Simulation summary

Formula	Symmetry	Case	Functional	Result
tetragonal TiZnBi	I4/mmm, tetragonal	-	vdW-DF-cx	calculated E_gap 0.00 eV
RbKH2I4	I422	+3% uniaxial strain along [100], other dimensions held	r2SCAN meta-GGA	calculated direct band gap 4.272 eV
tetragonal ZrPt5Co2	I4/mmm, tetragonal	spins ferromagnetic	r2SCAN meta-GGA	total magnetic moment per atom 0.63 μ_B/atom
rhombohedral Ti7Mo6	R-3m, rhombohedral	+1.5% biaxial strain in the (0001) plane, other dimensions held	r2SCAN meta-GGA	mean distance to the closest neighbouring atom 2.685 Å; d_min(Ti–first shell) 2.426 Å; longest Ti–neighbour distance in the first coordination sphere 3.261 Å